When RbTlPdBr4 [Pmmm] is calculated with r2SCAN+rVV10, the average Bader volume of Rb is 27.3 Å^3, the average Bader volume of Tl is 31.1 Å^3, the average Bader volume of Pd is 23.4 Å^3 and the average Bader volume of Br is 36.0 Å^3.
We ran r2SCAN on La3RhGa [C2/m] and found that its average Bader volume of La is 27.1 Å^3, its average Bader volume of Rh is 28.4 Å^3 and its average Bader volume of Ga is 31.8 Å^3.
When Sc3MoRu4 [P4/mmm] is calculated with r2SCAN, the average Bader volume of Sc is 9.9 Å^3, the average Bader volume of Mo is 14.0 Å^3 and the average Bader volume of Ru is 20.8 Å^3.
When double perovskite Gd2ZnTiO6 is calculated with r2SCAN, the average Bader volume of Gd is 14.0 Å^3, the average Bader volume of Zn is 8.5 Å^3, the average Bader volume of Ti is 6.7 Å^3 and the average Bader volume of O is 12.2 Å^3.
When Na2Ba3Pd [Cmmm] is calculated with r2SCAN, the average Bader volume of Na is 48.4 Å^3, the average Bader volume of Ba is 48.2 Å^3 and the average Bader volume of Pd is 45.5 Å^3.
We ran r2SCAN+rVV10 on CsBaTaSe4 [P21/m] and found that its average Bader volume of Cs is 39.6 Å^3, its average Bader volume of Ba is 28.0 Å^3, its average Bader volume of Ta is 15.8 Å^3 and its average Bader volume of Se is 40.4 Å^3.
When Sr3Ir2H12 [P-3m1] is calculated with r2SCAN, the average Bader volume of Sr is 18.6 Å^3, the average Bader volume of Ir is 20.3 Å^3 and the average Bader volume of H is 8.5 Å^3.
We ran r2SCAN on CuFeIrS4 [Imma] and found that its average Bader volume of Cu is 13.8 Å^3, its average Bader volume of Fe is 9.3 Å^3, its average Bader volume of Ir is 15.2 Å^3 and its average Bader volume of S is 19.3 Å^3.
When CaZr2F11 [Ibam] is calculated with r2SCAN, the average Bader volume of Ca is 11.5 Å^3, the average Bader volume of Zr is 9.7 Å^3 and the average Bader volume of F is 15.1 Å^3.
We ran r2SCAN on Cu5Ge4 [C2] and found that its average Bader volume of Cu is 12.3 Å^3 and its average Bader volume of Ge is 17.7 Å^3.
When NaScGe2O6 [C2/c] is calculated with r2SCAN, the average Bader volume of Na is 8.6 Å^3, the average Bader volume of Sc is 8.4 Å^3, the average Bader volume of Ge is 7.6 Å^3 and the average Bader volume of O is 15.3 Å^3.
When La3RhGe2 [Pnma] is calculated with r2SCAN, the average Bader volume of La is 24.9 Å^3, the average Bader volume of Rh is 23.3 Å^3 and the average Bader volume of Ge is 31.0 Å^3.